Simulation summary

At the HISS level, N on O's site with added H near the interface of amorphous SiO2 on amorphous InGaZnO4 (model 2) (1.5 Å into the amorphous InGaZnO4 from interface 1) (remark: one site in one model; an unsure charge correction; the passivant doesn't stay bonded at the defect; a nearby site is lower; a lower state of another sort isn't counted; includes a wider rearrangement of the stack; its depth differs with its charge; not checked against measurements) shows a binding energy (positive if bound) relative to a free H atom (Fermi level at the VBM of amorphous InGaZnO4) of 7.12 eV.
According to r²SCAN, V_O–H complex near the a-HfO2/a-InGaZnO4 interface (within non-crystalline InGaZnO4, 2.4 Å from interface no. 1) (remark: one site in one model; includes a wider rearrangement of the stack; a lower structure may be missing; the passivant doesn't stay bonded at the defect; its depth differs with its charge; not checked against measurements) has a binding energy (positive if bound) relative to a free H atom (Fermi level at the VBM of amorphous InGaZnO4) of 4.95 eV, a binding energy (positive if bound) relative to a free H atom (Fermi level at mid-gap of amorphous InGaZnO4) of 4.20 eV and a binding energy (positive if bound) relative to a free H atom (Fermi level at the CBM of amorphous InGaZnO4) of 3.44 eV.
At the HSE06 level, the H-decorated Al_In defect in the near-interface region of a-Al2O3 on bixbyite In2O3(001) (6.6 Å from interface 1, on the bixbyite In2O3 side) (remark: one site in one model; not checked against measurements) shows a binding energy (positive if bound) relative to a free H atom (charge +1 before and after) of 4.66 eV, a binding energy (positive if bound) relative to a free H atom (Fermi level at mid-gap of bixbyite In2O3) of 3.98 eV and a binding energy (positive if bound) relative to a free H atom (Fermi level at the CBM of bixbyite In2O3) of 2.68 eV.
According to HSE06, V_O–H complex near the a-HfO2/a-InGa3Zn2O8 interface (within non-crystalline InGa3Zn2O8, 0.7 Å from interface no. 2) (remark: one site in one model; a lower structure may be missing; the passivant doesn't stay bonded at the defect; a nearby site is lower; a lower state of another sort isn't counted; includes a wider rearrangement of the stack; its depth differs with its charge; not checked against measurements) has a binding energy (positive if bound) relative to a free H atom (Fermi level at the VBM of amorphous InGa3Zn2O8) of 5.17 eV, a binding energy (positive if bound) relative to a free H atom (Fermi level at mid-gap of amorphous InGa3Zn2O8) of 3.74 eV and a binding energy (positive if bound) relative to a free H atom (Fermi level at the CBM of amorphous InGa3Zn2O8) of 2.31 eV.
At the HISS level, V_O–H complex near the a-Al2O3/a-InGa3Zn2O8 interface (within non-crystalline InGa3Zn2O8, 1.1 Å from interface no. 1) (remark: one site in one model; a lower structure may be missing; the passivant doesn't stay bonded at the defect; includes a wider rearrangement of the stack; not checked against measurements) shows a binding energy (positive if bound) relative to a free H atom (charge +2 before and after) of 1.67 eV.
According to HISS, Ge_Zn with added H near the a-HfO2/a-InGaZn4O7 interface (within non-crystalline InGaZn4O7, 2.3 Å from interface no. 1) (remark: one site in one model; not checked against measurements) has a binding energy (positive if bound) relative to a free H atom (Fermi level at the VBM of amorphous InGaZn4O7) of 6.03 eV, a binding energy (positive if bound) relative to a free H atom (Fermi level at mid-gap of amorphous InGaZn4O7) of 4.33 eV and a binding energy (positive if bound) relative to a free H atom (Fermi level at the CBM of amorphous InGaZn4O7) of 2.63 eV.
According to HISS, V_In–H complex near the a-HfO2/a-In2O3 interface (within non-crystalline In2O3, 3.0 Å from interface no. 1) (remark: one site in one model; includes a wider rearrangement of the stack; not checked against measurements) has a binding energy (positive if bound) relative to a free H atom (Fermi level at the CBM of amorphous In2O3) of 6.15 eV.
According to r²SCAN, Mg_Ga with added H near the a-Al2O3/a-InGaZnO4 interface (within non-crystalline InGaZnO4, 2.3 Å from interface no. 1) (remark: one site in one model; includes a wider rearrangement of the stack; not checked against measurements) has a binding energy (positive if bound) relative to a free H atom (charge +1 before and after) of 3.97 eV and a binding energy (positive if bound) relative to a free H atom (Fermi level at the VBM of amorphous InGaZnO4) of 4.80 eV.
At the HISS level, a Si dangling bond (backed by three Si, a model of the Pb1 centre) with added H near the interface of Si(001)/SiO2 interface, model 3 (1.1 Å from interface 1 on the Si side) (remark: one site in one model; a lower structure may be missing; the same calculation in HSE06 missed its lab check) shows a binding energy (positive if bound) relative to a free H atom (charge 0 before and after) of 3.38 eV, a binding energy (positive if bound) relative to a free H atom (Fermi level at the VBM of Si) of 3.16 eV, a binding energy (positive if bound) relative to a free H atom (Fermi level at mid-gap of Si) of 3.38 eV and a binding energy (positive if bound) relative to a free H atom (Fermi level at the CBM of Si) of 3.38 eV.
According to r²SCAN, an O vacancy with added H near the interface of amorphous HfO2 on amorphous In3GaZn2O8 (5.1 Å into the amorphous HfO2 from interface 1) (remark: one site in one model; the defect moves or rebonds away from this site; a lower structure may be missing; the passivant doesn't stay bonded at the defect; not checked against measurements) has a binding energy (positive if bound) relative to a free H atom (Fermi level at the VBM of amorphous In3GaZn2O8) of 3.91 eV, a binding energy (positive if bound) relative to a free H atom (Fermi level at mid-gap of amorphous In3GaZn2O8) of 3.32 eV and a binding energy (positive if bound) relative to a free H atom (Fermi level at the CBM of amorphous In3GaZn2O8) of 2.73 eV.
According to HISS, Ti_Zn with added H near the a-Al2O3/a-InGaZn4O7 interface (within non-crystalline InGaZn4O7, 2.3 Å from interface no. 1) (remark: one site in one model; includes a wider rearrangement of the stack; a lower state of another sort isn't counted; not checked against measurements) has a binding energy (positive if bound) relative to a free H atom (Fermi level at the CBM of amorphous InGaZn4O7) of 2.40 eV.